r2SCAN on HSE06 geometries run on h-boron nitride, V_{B}–Si_{B}, at the measured lattice, charge -3, spin 1/2, about C1 symmetry, nucleus: B with 3 N at 1.42 to 1.47 Å, 3.23 Å from the atom with the most spin (remark: in a test radical the isotropic part was over 25% off the all-electron value) finished: ¹¹B Fermi contact term A_iso = -0.52 MHz, ¹¹B anisotropic hyperfine constant b (A∥ = a + 2b) = 0.93 MHz